Computed values

Compound & Space group & System & Theory & Remark & Formation energy per atom [eV/atom] \\
\hline
Fr2Pd2Br3Cl3 & R-3m & - & PET-MAD-S 1.6 (machine-learned potential) & - & -1.33 \\
Sc4Ru3Pd & I41/amd & - & DFT-PBEsol & - & -0.66 \\
Sn₂GeZnS₄ & Pm, No. 6 & - & GAM & doubtful: it includes the strain energy of another functional's geometry & -0.31 \\
Ge₂Bi₂S₂Te₃ & R3m, No. 160 & - & DFT (LDA) & doubtful: it includes the strain energy of another functional's geometry & -0.20 \\
In₄Sb₃Se & Pmm2, No. 25 & - & DFT-PBEsol & - & -0.08 \\
RuPd₃ & Pm-3m, No. 221 & - & DFT (LDA) & doubtful: it includes the strain energy of another functional's geometry & 0.23 \\
Fe2S3N & C2/m & C2/m order with 50% unlike pairs & AM05 & doubtful: it includes the strain energy of another functional's geometry & -0.26 \\
Pb₄ZnTe₅ & C2/m, No. 12 & - & DFT-PBEsol & - & -0.30 \\